First-principles data

r2SCAN molecular dynamics run on rearranged form of amorphous SiO2 with F, one impact of a neutral 5 eV Cl atom, incident along the normal, aimed at a point 0.1 Å from the highest Si atom, on a line that passes 0.89 Å from F 0.8 Å above the top and 0.10 Å from Si 0.4 Å below the top, slab at 0 K, depths below the host's highest atom, negative above it (remark: one trajectory, not a mean; a learned potential made the glass) finished: ΔE_pot at 112.4 fs = 3.19 eV, ΔE_pot at 154.3 fs = 2.49 eV, ΔE_pot at 190.3 fs = 1.77 eV, ΔE_pot at 217.3 fs = 2.04 eV, ΔE_pot at 259.3 fs = 1.88 eV
r2SCAN molecular dynamics run on clean (111) surface of platinum, one impact of a neutral 14.3 eV Xe atom, 45° off normal, 0 K slab, initial line of flight 0.92 and 1.05 Å from two Pt atoms of the top layer, depth z positive into the slab from the outermost host atom (remark: one trajectory, not a mean) finished: ΔE_pot at 87.2 fs = 6.79 eV, ΔE_pot at 94.9 fs = 4.92 eV, ΔE_pot at 139.2 fs = 4.02 eV, ΔE_pot at 180.9 fs = 4.67 eV, ΔE_pot at 201.6 fs = 4.07 eV, ΔE_pot at 243.4 fs = 4.38 eV